Computed values

[HSE06] Sr2PtCu3 [R-3m]: V/N = 19.8 Å³ per atom